First-principles data

Task: estimate the rev-vdW-DF2 result for SiH2F* dissociation to SiHF* + H* over the hexagonal MoSi2(10-11) surface with Si termination.
Answer: length of the breaking Si-H bond in the transition state 1.94 Å, magnitude of the imaginary vibrational wavenumber at the saddle point, slab kept rigid 156 1/cm, net Bader charge of the adsorbate at the transition state -0.34 e and E_ZPE(TS) − E_ZPE(IS) -0.06 eV